r2SCAN+rVV10 gives Cd1 N14 P8 [Cmce] a formation enthalpy of -0.53 eV/atom.
HSE06 with spin-orbit coupling where it matters, at 300 K gives MgGeP2 [I-42d] a hole density-of-states effective mass (HSE06) of 0.42 m_e.
r2SCAN gives a neutral O vacancy in BaGdO2 [R-3m] a change in total cell magnetization due to one vacancy of 0.23 Bohr magnetons.
a fit to the RPA's screening (on r2SCAN's bands) gives Ca1 H10 Rb2 Si2 Zn2 [P-1] an inverse screening length μ of 1.13 Å⁻¹.
r2SCAN gives Be4 Na1 Nb1 O7 [P6_3mc] a volume per atom of 8.8 Å³/atom.
HSE06 gives F3 H4 N1 Zn1 [P-4m2] a volume per atom of 7.9 Å³/atom.
r2SCAN predicts that C7 Ti8 [P-1] has a mass density of 4.77 g/cm^3, an E_hull (compound itself excluded from the hull) of -5 meV atom⁻¹, a cohesive energy Ec of 7.04 eV/atom and an electronic DOS g(EF) of 0.20 per eV per atom.
r2SCAN gives Rh1 Se6 Ti3 [R-3] a bulk modulus B0 of 68 GPa.
r2SCAN+rVV10 predicts that Na6Mg(SO4)4 [C2] has a mass density of 2.79 g/cm^3, an E_hull (compound itself excluded from the hull) of 31 meV atom⁻¹ and a cohesive energy Ec of 4.47 eV/atom. As measured, Na6Mg(SO4)4 (vanthoffite, P21/c) has a density of 2.69 g/cm³.
r2SCAN+D4 gives Pt3Bi4 [P-3m1] a volume per atom of 24.5 Å³/atom.
r2SCAN predicts that Fe4 Mo1 Sb4 [I4/m] has a volume per atom of 19.5 Å³/atom.
the study of adsorption in HSE06 (starting from r2SCAN+rVV10's structures) predicts that the Au1 Ba2 Bi1(111) surface [Fm-3m] (slab: large) has an O adsorption energy (HSE06) of 0.56 eV, a S adsorption energy (HSE06) of -1.66 eV and a difference in adsorption energies (O minus S) at the HSE06 level of 2.22 eV.